## orthorhombic ordered Zr0.5Ti0.5O2 (Pmma, #51), (100) face, 9.7 Å slab
r2SCAN0 results
electron affinity: 3.20 eV

## GaAlB2N4 (Cm), (010) surface, 7.1 Å film
PBEsol results
electron affinity: 3.23 eV

## trigonal Sr2H3I (P-3m1, #164), (11-20) face, 10.6 Å slab
r2SCAN results
electron affinity: 0.96 eV

## trigonal InGaSSe (P3m1, #156), nanosheet, number of layers: 4
HSE06@PBE results
remark: doubtful
electron affinity: 5.12 eV

## Mg4CaZnCl12, nanosheet
r2SCAN results
electron affinity: 2.87 eV

## zinc blende AlP, (110) face, 7.8 Å slab
LDA results
electron affinity: 4.56 eV

## CdTe, (10-10)-oriented film, thickness: approx. 12 Å
revTPSS results
electron affinity: 3.83 eV

## MoW2S6, neutral Mo vacancy in a sheet, periodic cell with 36 atoms
HSE06 results
electron affinity: 5.33 eV